DFT results

4H-SiC (P63mc), Sc on Si's site next to Ti on Si's site, 4H polytype, charge 0, spin 1/2, on the quasi-cubic site of Si and the quasi-cubic site of Si, about C1 symmetry, nucleus: Sc with 4 C at 2.08 to 2.17 Å, part of the defect, 2.17 Å from the atom with the most spin by DD-PBE0 on HSE06 geometries (remark: transition-metal guests' couplings missed their lab check) => isotropic ⁴⁵Sc hyperfine coupling constant A_iso 35.8 MHz, axial anisotropic part b of the scandium-45 hyperfine tensor (A∥ = a + 2b) 29.7 MHz